First-principles data

O2 on the mixed aluminum/iridium-terminated IrAl (110) surface
functional: rev-vdW-DF2
remark: this method missed its lab check; some starts fell apart, so it may be short-lived
Ead (negative = bound): -1.30 eV
ΔE_form (ref. H2O(g) and H2(g)): 3.56 eV

NH/NiAl(110), Al/Ni-terminated surface, 0.94 nm² surface supercell
functional: RPBE//rev-vdW-DF2
remark: not checked against measurements; the surface itself rearranges
mean energy of formation per adsorbate from NH3(g) and H2(g) at 10.7 per nm²: 0.28 eV
mean energy of formation per adsorbate from NH3(g) and H2(g) at 12.8 per nm²: 0.48 eV

reaction Ti(N(CH3)2)4* → Ti(CH3NCH2)(N(CH3)2)3* + H* on Si-terminated C49-TiSi2(021) (axes a < c < b)
functional: rev-vdW-DF2
remark: this method puts whole depositions too far uphill
surface reaction energy ΔE, each adsorbate in its own cell: -0.66 eV

aqueous cleavage of the Si-H bond of Si(OSiH3)(SiH3)(OH)-H (a cluster model of silicon with oxygen) by F⁻, associative pathway, 3 additional explicit waters, etchant concentration 1 mol/L
functional: ωB97M-V/C-PCM//B3LYP-D4
remark: this method missed its lab check
effective activation Gibbs energy at 25 °C (maximum rise above the lowest preceding minimum, reactants included): 59.2 kJ mol⁻¹
common logarithm of the transition-state theory (TST) rate per bond per second in 1 molar etchant at 25 °C: 2.4

a-InGaZnO4 obtained at a quenching rate of 3 K ps⁻¹, O atom (bonded to 1 In, 1 Ga and 1 Zn; to 1 In, 2 Ga and 1 Zn without the defect; 1.93 Å from the defect) at an O vacancy (charge +2; the missing O was bonded to 1 Ga and 2 Zn; nearest metals Ga at 2.0 Å, Zn at 2.1 Å, Zn at 2.7 Å, Ga at 3.1 Å and Ga at 3.1 Å)
functional: r2SCAN
remark: not checked against measurements; a learned potential made the glass; the structure isn't a minimum in HSE06; includes a lasting rearrangement of the glass; without the cell's charged background, about 0.2 eV higher per unit of positive charge; with the core hole its sign may differ
initial-state O 1s binding energy relative to the average for oxygen in the defect-free film: -0.16 eV
O 1s binding energy shift in the initial-state approximation, relative to the same atom without the defect: -0.31 eV

hydroxylated monoclinic ZrO2(-111), with 4.5 bridging OH per nm², reaction O-H* + MoOF4 → O-MoOF3* + HF, 1.33 nm² cell
functional: optB88-vdW//r²SCAN+rVV10
remark: r2SCAN+rVV10 missed its lab check on barriers; a lower path may exist; includes a rearrangement of the surface
reaction barrier from the adsorbed state: 0.79 eV

wurtzite AlN (P63mc), B on Al's site next to C on N's site, in its lowest form at each charge
functional: HSE06
remark: not checked against measurements
variation in defect formation energy with Fermi level at the top of the valence band, charge state +2, isotropic volume change of -1.5%: -16 meV
variation in defect formation energy with Fermi level at the top of the valence band, charge state +2, isotropic volume change of +1.5%: 7 meV
formation enthalpy change of the defect in charge state +2 with -2% equibiaxial strain in the (001) plane, Fermi energy at the valence-band edge: -575 meV
formation enthalpy change of the defect in charge state +2 with +2% equibiaxial strain in the (001) plane, Fermi energy at the valence-band edge: 488 meV
change in defect formation energy at -1% strain under uniaxial stress along [100] for charge state +2, most favorable orientation, Fermi level at the VBM: -171 meV
change in defect formation energy at +1% strain under uniaxial stress along [100] for charge state +2, most favorable orientation, Fermi level at the VBM: 64 meV

bare Si(100), with buckled dimers (p(2×2)), surface Si atom (bonded to 3 Si, and to N of the adsorbate; 0.4 Å below the adsorbate-free surface's top heavy atom) beside the adsorbed product of the step Hf(NEtMe)4 → Hf(NEtMe)3* + NEtMe*, coverage 0.85 per nm²
functional: r²SCAN on r²SCAN+rVV10 geometries
remark: the product may have lower forms
Bader charge on Si in the ground state: 0.30 e
Bader charge on Si in the core-hole state, including the charge of the hole: -0.53 e

gaseous Ta(NtBu)Br⁺, doublet, cation of: bromo(tert-butylimido)tantalum
functional: ωB97X-D3(BJ)
stockholder (Hirshfeld) charge on Ta: 0.93 e
NtBu Hirshfeld charge: 0.04 e
stockholder (Hirshfeld) charge on Br: 0.04 e
Hirshfeld spin population on the Ta atom: 1.02
net spin on the NC(CH₃)₃ ligand by Hirshfeld partitioning: -0.03
Hirshfeld spin population on the Br atom: 0.01

gaseous TaO(NH2)3, name: triamidooxotantalum
functional: r²SCAN-D4//ωB97X-D3(BJ)
remark: not checked against measurements; the ion is at best metastable; a dipole-bound anion wouldn't show in this basis
electron affinity E(optimized neutral) − E(optimized anion): -0.37 eV

a-SiO2 with a surface OH coverage of 4.1 per nm², reaction Ru(PhEt)(Et-chd) → Ru(PhEt)* + Et-chd (Ru(PhEt)(Et-chd) = (1-ethyl-1,4-cyclohexadiene)(ethylbenzene)ruthenium) at a full inhibitor layer of acetic acid (bound by AcOH + OH* → C2H3O2* + H2O; 3.4 per nm²), less one molecule per cell,, 1.45 nm² surface unit cell
functional: HSE06-D3(BJ)//r²SCAN+rVV10
remark: not checked against measurements; from a constrained structure, not a true saddle; one patch of a glass that a learned potential made; the constraint may raise the top; the slab has a lower form; the true top may be higher
transition-state energy relative to the separated reactants: 1.86 eV
ETS(inhibited) − ETS(uninhibited), each at its best site: 1.50 eV

the aqueous cleavage of the In-O bond of [In(OH)3-OSi(OH)3]⁻ (a cluster model of a silicate of In) by H2O2 (keeping its O-O bond), 3 further explicit waters, etchant at 1 mol/L, an alternative to the lowest path found, a path on which the metal first binds the new group
functional: LC-ωPBE-D3(BJ)/SMD//B3LYP-D4
remark: this method missed its lab check; the metal has fewer neighbors than in many solids, so may react far more easily than its film; the metal may hold too few waters; ωB97M-V's barriers on metals are below measured ones; forms with a further bridge, which can be much lower, were left out
effective activation Gibbs energy at 25 °C (maximum rise above the lowest preceding minimum, reactants included): 41.1 kJ mol⁻¹

gaseous RhCp(CO)(OH2), name: aqua(carbonyl)(cyclopentadienyl)rhodium
functional: ωB97M-V without VV10//ωB97X-D3(BJ)
total dipole moment: 3.06 D

a-Al2O3 with a surface OH coverage of 7.2 per nm², reaction C3H9Si* + H2 → C3H10Si + H* at a full inhibitor layer of chlorotrimethylsilane (bound by SiMe3Cl + H* → SiC3H9* + HCl; 2.7 per nm²), 1.11 nm² surface unit cell
functional: rev-vdW-DF2//r²SCAN+rVV10
remark: r2SCAN+rVV10 missed its lab check on layers' densities and losses; one patch of a glass that a learned potential made; the slab has a lower form
reaction barrier from the adsorbed state: 2.28 eV
transition-state energy relative to the separated reactants: 2.19 eV
reaction energy from the separated reactants to the adsorbed products: 1.00 eV
E(separated products) − E(separated reactants): 1.26 eV
desorption energy E_des of the gas-phase product: 0.27 eV

CH3N(CH3)CH2CN(CH3)CH3(a) → CH3N(CH2)CH2CN(CH3)CH3(a) + H(a) on the Ni(111) facet
functional: rev-vdW-DF2
remark: this method missed its lab check
forward barrier Ea,fwd, referenced to the adsorbed reactant: 0.75 eV

amorphous oxide of In and Zn in the atomic ratio 5:1, O atom (bonded to 3 In and 1 Zn at 2.09 to 2.28 Å), quenched, defect-free, sample ID 2
functional: r²SCAN with semicore states
remark: such values missed their lab check; a learned potential made the glass; the sign means little, as η is near 1
¹⁷O NMR quadrupolar coupling parameter C_Q: -1.83 MHz

gas-phase electron-impact dissociative ionization Se(OH) + e⁻ → OH⁺ + Se + 2e⁻
functional: PBE0-D3(BJ)//ωB97X-D3(BJ)
remark: not checked against measurements
thermochemical threshold Eth(0 K): 15.78 eV

Ti substitutional at the Pt site of freestanding single-layer 1T-PtSe2
functional: HSE06
remark: such sites, shapes and spins missed their lab check
total spin magnetisation (q = -1): 1 Bohr magnetons

zirconium boride (P6/mmm, No. 191), interstitial Al diffusion
functional: RPBE on r²SCAN geometries
remark: not checked against measurements; may not be converged with the cell's size; a lower path may be missing
dissolution energy of Al at the rate-limiting saddle point (reference: bulk aluminum): 12.04 eV

removal of one chlorine atom from an isolated GaCl2I molecule to leave GaClI
functional: r²SCAN-D4//ωB97X-D3(BJ)
remark: not checked against measurements
bond dissociation energy D_0: 3.99 eV

isolated system of one neutral iron atom and one neutral mercury atom, lowest state found, referenced to the free atoms
functional: scalar-relativistic LDA
remark: not checked against measurements
interaction energy at a separation of 0.35 Å: 7454.1 eV
interaction energy at a separation of 0.4 Å: 5062.4 eV
interaction energy at a separation of 0.45 Å: 3562.5 eV
interaction energy at a separation of 0.5 Å: 2574.3 eV
interaction energy at a separation of 0.6 Å: 1384.9 eV
interaction energy at a separation of 0.7 Å: 763.9 eV

clean Cu(111), reaction Ru(tmm)(CO)3 → Ru(tmm)(CO)2* + CO* (Ru(tmm)(CO)3 = tricarbonyl(trimethylenemethane)ruthenium) at a full inhibitor layer of diethyl sulfide (bound by Et2S → C4H9S* + ½ H2; 2.7 per nm²), less one molecule per cell,, 1.48 nm² surface unit cell
functional: optB88-vdW//r²SCAN+rVV10
remark: not checked against measurements; the inhibitors move aside, over an unknown barrier
transition-state energy relative to the separated reactants: 0.16 eV
reaction barrier from the adsorbed state: 0.43 eV
ETS(inhibited) − ETS(uninhibited), each at its best site: 0.20 eV
reaction energy from the separated reactants to the adsorbed products: -0.64 eV

amorphous phase of In-Ga-Zn-O with 10:1:1 cation stoichiometry, In atom (bonded to 6 O; 3.17 Å from the defect) at interstitial H (charge -1; as a hydroxyl; nearest metals In at 2.6 Å, Zn at 2.6 Å, In at 2.7 Å, In at 2.8 Å and Zn at 2.9 Å)
functional: HSE06 on r²SCAN geometries
remark: such values missed their lab check, which had only other elements; a learned potential made the glass; it may ionize in a larger cell; metals trap two of the electrons, and in HSE06 such forms are almost never as stable as charge +1
¹¹⁵In NQCC (C_Q): -243 MHz

In-site-doped InP (F-43m) with 6.1×10²⁰ Si atoms per cm³ (3.12% of that sublattice), periodically repeated neutral impurity, at the pure host's r2SCAN+rVV10 lattice constants, SOC not included
functional: HSE06 on r²SCAN geometries
remark: not checked against measurements; the sampled k-points may miss some valleys
Fermi level position above the CBM (pristine host, same electron density, compensating jellium): 0.990 eV

Σ19 symmetric tilt boundary with boundary plane (116) and tilt axis [1-10] in CsCl-type RuAl
functional: r2SCAN
remark: not checked against measurements; may not be converged
work of separation per unit area: 3.75 J/m²

Nb(110) with 3.3 F/nm² on the terrace, etch step *NbF3 + *F → NbF4(g) (the Nb is an adatom, and takes F from the terrace), surface unit cell of 1.23 nm²
functional: r²SCAN+rVV10
atomic charge of the reacting F atom at the transition state from Bader analysis: -0.80 e

clean Ru(0001), reaction Ru(EtCp)2 → C14H17Ru* + H* (by C-H scission; Ru(EtCp)2 = bis(ethylcyclopentadienyl)ruthenium) at a full inhibitor layer of butanethiol (bound by BuSH → C4H9S* + ½ H2; 5.7 per nm²), less one molecule per cell,, 1.57 nm² surface unit cell
functional: r²SCAN+rVV10
remark: not checked against measurements
reaction energy from the separated reactants to the adsorbed products: -0.14 eV

rutile TiO2 codoped with 1 Al_Ti and 1 F_O per 8 f.u., most stable candidate in the search, (110) layer of P1 symmetry locked in plane to the MoO2 lattice
functional: DD-PBE0 on r²SCAN+rVV10 geometries
remark: not checked against measurements
calculated electronic band gap: 3.8 eV

the gas-phase dissociation AlH2(NHMe) → AlH(NHMe) + H
functional: ωB97M-V//ωB97X-D3(BJ)
remark: not checked against measurements
bond dissociation energy D_0: 3.72 eV

clean β-Si3N4(0001) surface, surface N atom (bonded to H and 2 Si; 0.3 Å below the adsorbate-free surface's top heavy atom) beside reacted CH4 (split into CH3 (on Si) and H (on N)), surface coverage 0.67 nm⁻²
functional: r²SCAN+rVV10
remark: the surface is metastable, as it has a lower form; other products may be lower
nitrogen–hydrogen bond length: 1.01 Å
smallest bonded N–Si distance: 1.65 Å
largest bond length d(N–Si): 1.78 Å

gas-phase reaction TaEt5 → TaHEt4 + C2H4
functional: r²SCAN-D4//ωB97M-V
remark: not checked against measurements; the saddle lies below the separated products
ΔH‡ (298 K), one step: 98.9 kJ mol⁻¹

Si–N bond cleavage by HF together with H3O⁺ in the silicon nitride cluster model Si(NH2)F2-NH2 in aqueous solution, 3 additional explicit water molecules, 1 M preassociated etchant, alternative associative pathway, not the lowest path found
functional: DLPNO-CCSD(T)/CBS//B3LYP-D4 plus ωB97M-V/SMD solvation
remark: this method missed its lab check; rough, as a constrained structure stands in for a saddle; ωB97M-V's Si-N barriers are far below those from measured etch rates
effective activation Gibbs energy at 25 °C (maximum rise above the lowest preceding minimum, reactants included): 78.3 kJ mol⁻¹